gaseous WO2Br2 (N2 bath gas at 100 Pa, reactant at 10 Pa) was studied in unimolecular rate theory on PBE0-D3(BJ) (remark: the same calculation in ωB97M-V missed its lab check on main-group rates), where its upper bound on the total one-step unimolecular decomposition rate constant, as log10(k/s⁻¹), at 100 °C equals -36.5, its upper bound on the total one-step unimolecular decomposition rate constant, as log10(k/s⁻¹), at 200 °C equals -25.6, its upper bound on the total one-step unimolecular decomposition rate constant, as log10(k/s⁻¹), at 300 °C equals -18.7 and its upper bound on the total one-step unimolecular decomposition rate constant, as log10(k/s⁻¹), at 400 °C equals -13.9.

Within scalar-relativistic LDA, the iodine–rhenium neutral-atom pair in isolation (zero of energy at infinitely separated atoms, lowest electronic state obtained) (remark: not checked against measurements; lacks spin-orbit coupling, which matters here) is found to have a two-body interaction energy at 2 Å separation of 0.294 eV, a two-body interaction energy at 2.2 Å separation of -2.347 eV and a two-body interaction energy at 2.4 Å separation of -3.088 eV.

Ni_5 cluster on monolayer MoS2 (best structure from the search, no reaction with the substrate) was studied in rev-vdW-DF2 (remark: the same calculation in r2SCAN+rVV10 missed its lab check; the program warned about an electronic state), where its E_b/n relative to isolated gas-phase atoms (positive = bound) equals 3.54 eV.

Within GGA-PBEsol, Hf0.5Zr0.5O2:Zn (3.12 cat%) in the monoclinic P21/c phase with compensating V_O on 1.56% of sites (cell and ions relaxed to zero stress, single Zr16Hf15ZnO63 SQS cell) (remark: not checked against measurements) is found to have a computed electronic band gap (counting any defect levels) of 3.71 eV.

An In atom (with a share of the trapped electrons; neighbours O at 2.08, 2.13 and 2.15 Å; nearest metal Ga at 2.66 Å; 4.68 Å from the defect) at interstitial H (charge -1; as a hydroxyl; nearest metals Zn at 2.4 Å, Zn at 2.4 Å, Zn at 2.5 Å, In at 2.7 Å and Ga at 2.8 Å) in amorphous InGaZnO4 was studied in HSE06 ΔSCF on r2SCAN geometries (remark: not checked against measurements; a learned potential made the glass; metals trap two of the electrons, and in HSE06 such forms are almost never as stable as charge +1; includes a lasting rearrangement of the glass; without the cell's charged background, about 0.2 eV higher per unit of positive charge), where its ΔE_B(In 3d) with respect to the pristine-film In average equals -0.26 eV.

The reaction Hacac → acac* + H* (by O-H scission; Hacac = acetylacetone (enol)) on hydroxylated m-ZrO2(-111) slab carrying 4.5 bridging OH per nm² (1.33 nm² supercell) was studied in optB88-vdW//r2SCAN+rVV10 (remark: r2SCAN+rVV10 missed its lab check on barriers; a lower path may exist), where its energy barrier with respect to the adsorbed state equals 0.16 eV and its apparent barrier (transition state vs. separated reactants) equals -1.06 eV.

Within r2SCAN+rVV10, an antipolar o-HfO2 (010) film (Pbca, freestanding, 6 cation layers thick) (Miller indices referred to a 10.0 × 5.2 × 5.0 Å cell, 5 H2O adsorbed per 50 Å² surface cell on each side) (remark: not checked against measurements) is found to have an ECoN in cation layer 1 from the surface (mean of both sides) of 6.9, an ECoN in cation layer 2 from the surface (mean of both sides) of 6.9 and an ECoN in cation layer 3 from the surface (mean of both sides) of 6.9.

Within PBEsol at r2SCAN's lattice, the Si-H pair (Si_Hf–H_i) in ordered Hf0.5Zr0.5O2 (space group Pc) (polar orthorhombic phase, Hf and Zr in alternate (001) planes, charge -1, C1 symmetry, local vibrational mode: the 3rd highest of 6, a bend or wag of H across its bond to Si) is found to have a harm. freq. of 898 1/cm.

Within GGA-PBEsol, O diffusion along the (10-11)[1-210] symmetric tilt grain boundary in hcp Ru (remark: the same calculation in r2SCAN missed its lab check) is found to have an energy barrier for interstitial oxygen migration parallel to [1-210] of 0.91 eV and an energy barrier for interstitial oxygen migration parallel to [10-1-2] of 1.81 eV.

Fe on Al's site at the antiphase boundary on (110) in AlAs (space group F-43m) (after sliding sideways from the ideal structure, charge 0) was studied in r²SCAN (remark: not checked against measurements), where its segregation energy at the site closest to the fault plane (negative = bound) equals -0.220 eV.

OH⁻-induced splitting of Si(GeH3)2(OH)-GeH3 (SiGe model cluster) at its Si–Ge bond under aqueous conditions (extra explicit waters: 3, etchant: 1 M, mechanism: associative) was studied in ωB97M-V/SMD//B3LYP-D4 (remark: this method missed its lab check), where its electronic energy change on forming the reactant complex from the isolated reactants equals -84.2 kJ mol⁻¹, its electronic energy of TS1 (Si–O bond formation) relative to the isolated reactants equals -34.0 kJ mol⁻¹, its relative electronic energy of the first intermediate (adduct, separated reactants = 0) equals -67.2 kJ mol⁻¹, its electronic energy ΔE of the second TS (rupture of the Si–Ge bond) measured from the separated reactants equals -60.4 kJ mol⁻¹, its E_el(INT2, bond cleaved, new group on the center) − E_el(separated reactants) equals -88.4 kJ mol⁻¹ and its third-step (H transfer) transition-state electronic energy relative to the reactants at infinite separation equals -61.3 kJ mol⁻¹.

Within detailed balance with unit sticking on r2SCAN+rVV10//rev-vdW-DF2, Al(CH3)2Cl on Al/Sc-terminated Al3Sc(111) (remark: the same calculation in rev-vdW-DF2 missed its lab check on binding energies; some starts fell apart, so it may be short-lived) is found to have a log10(k_d/s⁻¹) for desorption at 200 °C of 2.1, a log10(k_d/s⁻¹) for desorption at 300 °C of 4.7 and a log10(k_d/s⁻¹) for desorption at 400 °C of 6.5.

An ordered monolayer of the thiol C2H6S (R-SH → RS* + ½ H2, R = ethyl) on pristine Ni(111) (packing density 5.5 molecules/nm², 2 per supercell) was studied in rev-vdW-DF2 (remark: this kind of calculation missed its lab check), where its SAM thickness (uncoated surface's top atom to molecules' top atom, H atoms excluded) equals 4.2 angstrom.

Within optB88-vdW//rev-vdW-DF2, the step Ti(N(CH3)2)* → Ti* + N(CH3)2* on the N/Ti-terminated TiN(100) surface (remark: the same calculation in rev-vdW-DF2 missed its lab check; an earlier saddle may be higher) is found to have a reaction barrier measured from the adsorbed reactant of 1.32 eV.

Within r2SCAN+rVV10//rev-vdW-DF2, Si-terminated C49-TiSi2(021) (unit cell with a < c < b) with an adsorbed layer of CH3CH(CH3)O (surface cell area 1.36 nm²) (remark: not checked against measurements) is found to have an average formation energy per adsorbate at a coverage of 5.2 nm⁻², relative to gas-phase CH4, H2O and H2 of 1.23 eV and an average formation energy per adsorbate at a coverage of 5.9 nm⁻², relative to gas-phase CH4, H2O and H2 of 1.44 eV.

Within HSE06-D3(BJ)//r2SCAN+rVV10 with a ωB97M-V cluster correction, the etch step (*O)2Si(OH)2 + H2O(g) + H2O(g) → (*O)Si(OH)3 + *OH + H2O(g) (H2O breaking the Si-O back bond, with a second H2O as the proton's relay) on hydroxylated α-quartz SiO2(0001) (9.7 geminal silanols/nm²) (1.44 nm² surface cell) (remark: r2SCAN+rVV10 missed its lab check on barriers) is found to have a reaction barrier measured from the adsorbed initial state of 2.04 eV, an E(TS) − E(separated reactants) of 0.98 eV and a backward barrier from the surface-bound products of 0.65 eV.